Calculated properties

Within r2SCAN meta-GGA, the (010) surface of MgTeO4 (P2/c) (terminated by 2 O, with Mg beneath) is found to have a vertical relaxation of surface oxygen (negative towards the centre of the slab) of 0.04 Å.

The (0001) surface of KZnAs (P63/mmc) (ending in half a plane of K over ZnAs) was studied in r²SCAN+rVV10 (remark: The ionisation energy lies outside the usual range, so it may be wrong), where its scalar surface stress ½ Tr f (positive if tensile) equals -0.1 N/m.

Within r2SCAN meta-GGA, the (101) surface of CaB2C2 (I4/mcm) (B-terminated, with C beneath, from the bulk band edges) is found to have an EA of 3.7 eV.

Vanadium incorporated on the titanium sublattice in monoclinic Bi4Ti3O12 (crystallographic site 2a located at 0.58, 0.25, 0.36) was studied in HSE06 hybrid DFT, where its transition level ε(0/1+) measured from the VBM equals 1.76 eV, its transition level ε(0/1+) measured down from the CBM equals 2.07 eV, its transition level ε(1-/0) measured from the VBM equals 2.64 eV, its transition level ε(1-/0) measured down from the CBM equals 1.19 eV, its transition level ε(2-/1-) measured from the VBM equals 3.57 eV and its transition level ε(2-/1-) measured down from the CBM equals 0.26 eV.

Within r2SCAN meta-GGA, a neutral nickel vacancy defect (VNi) in Ca3Ni4Ga4 intermetallic (I-43m) (Ni-rich conditions) (remark: ends as Ga on Ni's site beside a vacancy of Ga) is found to have a formation energy of 1.5 eV.

Within r²SCAN+rVV10 with HSE06 band edges, iron incorporated on the arsenic sublattice (FeAs) in InAsS3 (Pnma) is found to have a transition level ε(1+/2+) measured from the VBM of 0.29 eV, a transition level ε(1+/2+) measured down from the CBM of 1.37 eV, a transition level ε(0/1+) measured from the VBM of 0.63 eV, a transition level ε(0/1+) measured down from the CBM of 1.03 eV, a transition level ε(1-/0) measured from the VBM of 1.20 eV and a transition level ε(1-/0) measured down from the CBM of 0.46 eV.

The (110) surface of MnFeGa intermetallic (I4mm) (MnFeGa-terminated, with MnFeGa beneath) was studied in r2SCAN meta-GGA, where its sphere-integrated magnetisation of the outermost manganese atoms equals 3.87 μ_B and its sphere-integrated magnetisation of the outermost iron atoms equals 2.83 μ_B.

The (010) surface of orthorhombic SrZrO3 (Pnma) (O-terminated, with Zr beneath, from the bulk band edges) was studied in HSE06 hybrid DFT, where its ionization potential equals 6.6 eV.